Task: estimate the RS-DDH result for CAl4Cl6O [R3m].
Answer: calculated energy band gap 4.42 eV